HSE06-D3(BJ)//r²SCAN+rVV10 run on amorphous SiO2 with 4.1 OH per nm², reaction O-H* + ZrCl4 → O-ZrCl3* + HCl at a full inhibitor layer of (dimethylamino)trimethylsilane (bound by SiMe3(NMe2) + H* → SiC3H9* + C2H7N; 2.8 per nm²), 1.45 nm² cell (remark: not checked against measurements; one patch of a glass that a learned potential made; the slab has a lower form) finished: ΔETS (vs. separated reactants) = 0.64 eV, barrier height measured from the adsorbed state = 1.34 eV, transition-state energy difference between the inhibited and uninhibited surfaces (inhibited − uninhibited, each at its best site) = 1.36 eV, ΔE, separated reactants → adsorbed products = 0.42 eV, net reaction energy with reactants and products at infinite separation = 0.14 eV